First-principles data

formula	system	functional	remark	lower bound on log10(r_uptake on Ru(0001) / r_uptake on HfO₂) at 350 °C	upper limit of log10 of the uptake rate on Ru(0001) over that on HfO₂ at 350 °C
clean Ru(0001) compared with amorphous HfO₂ with an OH density of 6.7 nm⁻²	initial uptake of HfCl4 after the inhibitor trimethylamine (100 Pa; a full layer wherever it stays), under 10 Pa of precursor	transition-state theory on rev-vdW-DF2//r2SCAN+rVV10 (no better than guessing on published processes)	this method missed its lab check on sticking probabilities; first steps on ideal surfaces, not a film's selectivity; one patch of a glass that a learned potential made; the limits are for a further step that takes 1 s or no time; this approach missed its lab check on selectivity; uptake on HfO2 may be too high; uptake on Ru(0001) is rough	-5.2	-3.9